Calculated properties

r²SCAN predicts that CoSnCl5F [P1] (at 1 GPa) has a largest spin moment on one atom of 2.604 μB.

AK13 predicts that SnMnSr$_{2}$O$_{6}$ [No. 87] ((001) in-plane biaxial strain of +2.4%) has a largest spin moment on one atom of 2.927 μB.

HSE06 gives corundum V2O3 [R-3c] (+2% biaxial strain in the (11-20) plane) (remark: doubtful: it relaxed to a cell whose proportions differ from the given one's by over 8%) a largest spin moment on one atom of 1.669 μB, an energy relative to the unstrained cell of 8.699 meV/atom and a mean in-plane stress, positive in tension of 6.805 GPa. When unstrained V2O3 (R-3c) is measured, the ordered moment is 1.2 μB (for V).

PBEsol+U predicts that Cu2CoCrO4 [C2/m] (+2.4% biaxial strain in the (001) plane) has a largest spin moment on one atom of 2.980 μB.

LDA+U+SOC gives MnLiCsTe$_{2}$ [No. 119] ((001) in-plane biaxial strain of +1.6%) (remark: not the ground state) a largest spin moment on one atom of 4.529 μB and a largest orbital moment on one atom, in size of 0.018 μB.

LDA gives InGeCrF$_{6}$ [No. 143] a largest spin moment on one atom of 2.697 μB.

r²SCAN predicts that VMg$_{5}$O$_{6}$ [No. 12] has a largest spin moment on one atom of 2.374 μB.

GGA-PBEsol gives IrLa$_{6}$O$_{12}$ [No. 148] (uniaxial strain ε = +0.8% along [0001]) a largest spin moment on one atom of 1.297 μB, an energy relative to the unstrained cell of 0.479 meV/atom and a uniaxial stress, positive in tension of 1.227 GPa.

r²SCAN predicts that Fe$_{2}$Mn$_{2}$N [No. 123] (remark: doubtful) has a largest spin moment on one atom of 3.143 μB.

HSE06 gives MnS$_{2}$ [No. 166] ((0001) in-plane biaxial strain of +2.4%) a largest spin moment on one atom of 3.493 μB. When unstrained MnS2 (Pa-3) is measured, the ordered moment is 5 μB (for Mn, 4.2 K).

LDA gives MnTe [No. 186] (lattice fixed to that of CdTe) a largest spin moment on one atom of 4.865 μB. In the lab, unstrained MnTe (NiAs type, P63/mmc) shows an ordered moment of 5 μB (for Mn).

r2SCAN+SOC predicts that sodium ruthenium fluoride (NaRuF6) [#149] has a largest spin moment on one atom of 2.180 μB and a largest orbital moment on one atom, in size of 0.031 μB.